Simulation summary

roterbärite (BiCuPdSe3) / r2SCAN shifted to the HSE06 gap / zero-frequency electronic refractive index 4.26 / ion-clamped dielectric constant 18.2 / refractive index n (λ = 589 nm) 4.39 / long-wavelength Δn 0.455 / double refraction for 589 nm light 0.374 / photon energy hν at the 1 per micron onset of direct absorption 1.22 eV
monoclinic Zr4Mo2In3C3 in C2/c, #15 / DFT-r2SCAN / average volume of zirconium atoms by Bader partitioning 13.9 Å^3 / average volume of molybdenum atoms by Bader partitioning 16.5 Å^3 / average volume of indium atoms by Bader partitioning 25.0 Å^3 / average volume of carbon atoms by Bader partitioning 12.4 Å^3
triclinic C16H10N2OS in P-1, #2 / r2SCAN+rVV10 / first-order pressure coefficient of the electronic gap -65.0 meV/GPa / calculated dE_g/d ln V 0.78 eV / calculated change in the smallest direct energy gap per unit volumetric strain 0.91 eV / incompressibility K 12.0 GPa
tetragonal Ti6MoCo in I4/mmm, #139 / DFT-r2SCAN / formation energy per atom -0.07 eV/atom
tetragonal Ni5GeSe2 in I4/mmm, #139 / r2SCAN+rVV10 (remark: metallic, and in good metals electrons carry most of the heat) / ratio of bulk modulus to shear modulus 1.40 / compressional wave velocity 4.00 km/s / shear-wave speed cs 2.42 km/s / average speed of sound 2.67 km/s / Debye characteristic temperature 328 K / minimum phonon thermal conductivity 0.83 W m-1 K-1
orthorhombic TiTa5W6 in Immm, #71 / DFT-r2SCAN / interband contribution to ε2 at 3 eV 17 / interband contribution to ε2 at 5 eV 22
orthorhombic Cs2HgGaI3 in Immm, #71 / r2SCAN+rVV10 / volume-normalized absorption cross section of a small nanosphere in water (400–700 nm) 8.8 μm²/μm³ / volume-normalized absorption cross section of a small nanosphere in water (700–1350 nm) 10 μm²/μm³
orthorhombic Cs3InAs2 in Ibam, #72 / DFT-HSE06 / calculated direct band gap 1.20 eV / calculated Eg (with SOC) 1.17 eV
BiGaAsO6 in P-31c / DFT-HSE06 / calculated E_gap 0.00 eV
orthorhombic RbBa2US5 in Immm, #71 / r2SCAN+rVV10 / atomic volume 31.9 Å3/atom
Sr14Sn3As12 in R3 / DFT-HSE06 / calculated E_gap 1.48 eV
Ni5CuAl4 in P4/mmm / DFT-r2SCAN / formation energy per atom -0.54 eV/atom
tetragonal AgBi(SeO4)2 in I-4, #82 / DFT-HSE06 / calculated E_gap 3.61 eV
tetragonal NiPtSi in P4/nmm, #129 / DFT-r2SCAN (remark: metallic, and in good metals electrons carry most of the heat) / electronic thermal conductivity LσT at room temperature (Wiedemann–Franz) 73 W m-1 K-1 / ratio of bulk modulus to shear modulus 2.96 / compressional wave velocity 5.21 km/s / shear-wave speed cs 2.52 km/s / average speed of sound 2.83 km/s / Debye characteristic temperature 361 K / minimum phonon thermal conductivity 1.1 W m-1 K-1
cubic K2PmPuO6 in Fm-3m, #225 / r2SCAN shifted to the HSE06 gap / photon energy hν at the 10 per micron onset of direct absorption 3.33 eV / α_direct at λ = 589 nm 0.00 per μm / limiting efficiency of a 0.5-micrometre-thick solar cell based on the direct absorption spectrum 2.2 %
triclinic C17H13ClN2O in P-1, #2 / r2SCAN+rVV10 shifted to the HSE06 gap / photon energy hν at the 1 per micron onset of direct absorption 3.34 eV / calculated absorption threshold measured from the band-gap energy 0.12 eV / photon energy hν at the 10 per micron onset of direct absorption 3.52 eV / α_direct at λ = 589 nm 0.00 per μm / limiting efficiency of a 0.5-micrometre-thick solar cell based on the direct absorption spectrum 2.0 %
HgSb2Se4 in C2/m / r2SCAN+rVV10 / atomic volume 27.9 Å3/atom
orthorhombic Zr3SnN in Cmcm, #63 / DFT-r2SCAN / interband contribution to ε2 at 3 eV 13 / interband contribution to ε2 at 5 eV 8.3
CaCo3Si4O12 in P1 / r2SCAN+U / average volume of calcium atoms by Bader partitioning 11.2 Å^3 / average volume of cobalt atoms by Bader partitioning 9.7 Å^3 / average volume of silicon atoms by Bader partitioning 2.8 Å^3 / average volume of oxygen atoms by Bader partitioning 14.0 Å^3
monoclinic Na3VSiO4(BO3) in P21/m, #11 / r2SCAN+U shifted to the HSE06 gap / refractive index along the b axis at 589 nm 1.71 / 589 nm refractive index along an indicatrix axis inclined at 38° to a 1.72 / refractive index (589 nm, 36° from c) 1.84
trigonal RbNaTiBr6 in P312, #149 / r2SCAN+rVV10 / EFG tensor eigenvalue Vzz for Br 20.8 ×10²¹ V/m² / asymmetry parameter η of the Br EFG tensor 0.07 / magnitude of CQ(Br) 155 MHz / highest pure quadrupole resonance frequency of bromine 77.7 MHz
LaYPt2Ga2 in P-3m1 / DFT-r2SCAN / Re εr at 633 nm wavelength -4.5 / ε2 at 633 nm 10
monoclinic CsTlNpSe3 in P21/m, #11 / r2SCAN+rVV10 / hole effective mass along the b axis 1.5 m0 / hole effective mass mh* at 7° from [100] 2.4 m0 / m* of holes at 7° from the normal to (001) 8.6 m0
triclinic Y2GeO4(CO3) in P-1, #2 / DFT-r2SCAN / first-order pressure coefficient of the electronic gap 47.4 meV/GPa / calculated dE_g/d ln V -6.15 eV / calculated change in the smallest direct energy gap per unit volumetric strain -6.15 eV / incompressibility K 130 GPa